When face-centered cubic Ir(111) with randomly deposited, annealed O at an areal density of 12.7 atoms/nm² (average of 2 samples, 102 Å² surface supercell) is calculated with r2SCAN meta-GGA (remark: some of the deposited atoms didn't stay), the mean Ir-O bond length between added atoms and the substrate is 2.00 Å.